Simulation summary

We ran HSE on zirconium nickel phosphide (Zr2NiP) in Amm2, orthorhombic and found that its density of states within about 0.2 eV of the Fermi level is 0.507 states/eV per atom and its mean Fermi velocity is 3.949 10⁵ m/s.

We ran LDA on Ca2RuN2 in I4/mmm and found that its density of states within about 0.2 eV of the Fermi level is 0.548 states/eV per atom.

When tungsten molybdenum nitride (WMoN) in P4/nmm, tetragonal (at the lattice parameters of VMoN) is calculated with vdW-DF2, the density of states within about 0.2 eV of the Fermi level is 0.528 states/eV per atom.

We ran HSE on the La-Y-Ga-In compound LaYGa2In2 in P-3m1, trigonal and found that its density of states within about 0.2 eV of the Fermi level is 0.379 states/eV per atom.

When the Nb-Ru-Mo compound NbRu4Mo in P-6m2, hexagonal (at the lattice parameters of NbW4Mo) is calculated with GGA-PBEsol (remark: doubtful: the average over energy may be far from the value at the Fermi level itself, and can even change the other way), the density of states within about 0.2 eV of the Fermi level is 0.566 states/eV per atom.

When iron sulfide (FeS) in P6_3/mmc, hexagonal is calculated with r2SCAN+SOC, the density of states within about 0.2 eV of the Fermi level is 0.784 states/eV per atom.

We ran WC on Au2Tl2Se3S in Amm2, orthorhombic and found that its density of states within about 0.2 eV of the Fermi level is 0.089 states/eV per atom.

When Zr2N2Te in P6_3/mmc, hexagonal (at 15 GPa) is calculated with GGA-PBEsol, the density of states within about 0.2 eV of the Fermi level is 0.091 states/eV per atom.